First-principles data

crystal	system	functional	remark	log10 of the pseudo-first-order rate constant in s⁻¹ per free site, from the gas at 1 Torr and 25 °C	log10 of the pseudo-first-order rate constant in s⁻¹ per free site, from the gas at 1 Torr and 250 °C	log10 of the pseudo-first-order rate constant in s⁻¹ per free site, from the gas at 1 Torr and 600 °C	lg(k/s⁻¹) at 25 °C, reactant already adsorbed	lg(k/s⁻¹) at 250 °C, reactant already adsorbed	lg(k/s⁻¹) at 600 °C, reactant already adsorbed
(0001) surface of β-Si3N4 with 6.0 NH2 nm⁻² and 6.0 NH nm⁻²	etch step (*N)2Si(OH)2 + HCOOH(g) → (*N)Si(OCHO)(OH)2 + *NH (HCOOH breaking the Si-N back bond; once the site has reacted with 1 H2O; the site also has a dative bond to *NH2), 1.50 nm² supercell	transition-state theory on ωB97M-V//r2SCAN+rVV10	r2SCAN+rVV10 missed its lab check on barriers	-36.9	-21.0	-12.3	-36.5	-15.8	-4.8